Simulation summary

formula & space group & case & theory & calculated direct gap E$_{g}$,dir [eV] \\
\hline
F5 I1 Pb3 & Cmc2$_{1}$, No. 36 & at 1.5 GPa & WC & 3.578 \\
Ge1 N4 Si2 & Pm, No. 6 & at 5 GPa & PBE & 3.926 \\
C1 Ge2 O2 & I$\bar{4}$m2, No. 119 & -1.6% biaxial strain in the (001) plane & PBE+D3(BJ) & 1.524 \\
Mg1 O3 Sn1 & Pnma, No. 62 & - & GLLB-SC & 4.705 \\